DFT results

Formula & Space group & Theory & Enthalpy of formation [eV atom⁻¹] \\
\hline
sylvanite (AgAuTe$_{4}$) & - & r2SCAN+rVV10 & -0.08 \\
trigonal Mg$_{2}$BC$_{2}$N$_{2}$(CN) & P3m1, no. 156 & r2SCAN+rVV10 & -0.02 \\
cubic TcP$_{2}$O$_{7}$ & Pa$\bar{3}$, no. 205 & DFT-r2SCAN & -2.09 \\
orthorhombic Ta$_{2}$VO$_{3}$ & Imma, no. 74 & DFT-PBE & -1.97 \\
B2 TiPd & Pm$\bar{3}$m, no. 221 & DFT-PBE & -0.47 \\
EuBiSe2F & P4/nmm & DFT-r2SCAN & -1.94 \\
orthorhombic YAuAl & Pnma, no. 62 & DFT-PBE & -0.83 \\
orthorhombic Yb$_{2}$NiSi & Amm2, no. 38 & DFT-PBE & -0.48 \\